Within HSE06, oxygen vacancy near the interface of (1-100)-oriented GaN with SiO2 (d = 5.4 Å from interface 1 into a-SiO2, local coordination 2 × Si) (remark: one site in one model; a metastable level; this method missed its lab check) is found to have a +2/+1 trap level above the GaN valence band edge of 1.65 eV, a distance below the GaN CBM of the Fermi level at which charge states +2 and +1 have equal formation energy of 1.56 eV, a (+2/+1) charge transition level above the VBM of amorphous SiO2 of 2.72 eV, a depth of the (+2/+1) defect level below the conduction band edge of amorphous SiO2 of 4.76 eV, a +1/0 trap level above the GaN valence band edge of 0.14 eV and a distance below the GaN CBM of the Fermi level at which charge states +1 and 0 have equal formation energy of 3.07 eV. the O-decorated V_N near the interface between Si3N4 and the polar GaN surfaces (depth 1.5 Å in a-Si3N4 from interface 1 with the Ga face (0001) of GaN) was studied in r2SCAN (remark: one site in one model; the defect moves or rebonds away from this site; the same calculation in HSE06 missed its lab check), where its +1/-1 trap level above the GaN valence band edge equals 1.97 eV. V_Ga near the interface of pseudomorphic Al0.25Ga0.75N on GaN(0001) (3.6 Å into the GaN from interface 1 (Ga-face (0001) GaN against Al0.25Ga0.75N), site bonded to 4 N) was studied in HSE06 (remark: one site in one model; a metastable level; the defect moves or rebonds away from this site; this method missed its lab check), where its +3/+2 trap level above the GaN valence band edge equals 0.93 eV, its distance below the GaN CBM of the Fermi level at which charge states +3 and +2 have equal formation energy equals 2.28 eV, its +3/+2 trap level above the Al0.25Ga0.75N valence band edge equals 1.18 eV and its distance below the Al0.25Ga0.75N CBM of the Fermi level at which charge states +3 and +2 have equal formation energy equals 2.54 eV. Si on Ga's site with added H near the interface of Al2O3 on GaN(0001) (6.1 Å deep in GaN, interface 1, Ga-face (0001) GaN/Al2O3) was studied in HSE06 (remark: one site in one model; the passivant doesn't stay bonded at the defect; this method missed its lab check), where its +2/0 trap level above the GaN valence band edge equals 2.43 eV.